First-principles data

Compound; Symmetry; System; Functional; Result; observed
4H-SiC; -; under 5 GPa pressure; GW (G₀W₀@HSE06); computed band gap 3.4 eV; SiC (4H, P63mc) at ambient pressure: band gap = 3.26 eV (below 5 K)
AlP; P-6m2, hexagonal; -; r2SCAN; "ρ_calc 2.894 g/cm^3; nearest-neighbor distance averaged over all atoms 2.553 angstrom; unit-cell edge length a 3.562 angstrom; c-axis length 3.027 angstrom; minimum distance from Al to any other atom 2.553 angstrom"; AlP (F-43m): density = 2.42 g/cm³
Nb2RuNiSn2; I-42d, tetragonal; -; MACE-MPA-0 (machine-learned potential); "elastic constant C44 65.00 GPa; Hill-averaged Poisson ratio 0.336; polycrystalline longitudinal sound velocity 5.572 km/s; polycrystalline shear wave velocity 2.768 km/s; elastic-constant Debye temperature TD 346.1 K"; -
LaAg3Zn2; P6/mmm, hexagonal; -; PBEsol; "basal-plane ρλ 18.18 10⁻¹⁶ Ω m²; bulk resistivity × MFP, c direction 8.306 10⁻¹⁶ Ω m²; Hill-averaged Poisson ratio 0.316; polycrystalline longitudinal sound velocity 4.071 km/s; polycrystalline shear wave velocity 2.110 km/s; elastic-constant Debye temperature TD 262.0 K"; -